Computed values

* trigonal LaYO3 (lanthanum yttriate) (space group P3m1), 1/1 SL: GGA-PBEsol orientationally averaged electronic relative permittivity ε_r,∞ 4.717, zero-frequency electronic refractive index (directional average) 2.172, linear birefringence (e-ray index minus o-ray index) -0.039
* 2H-tungsten(IV) selenide: PBE+D3(BJ) orientationally averaged electronic relative permittivity ε_r,∞ 13.09, zero-frequency electronic refractive index (directional average) 3.618; vs lab value: refractive index = 4.5 (at 589 nm, only one index listed)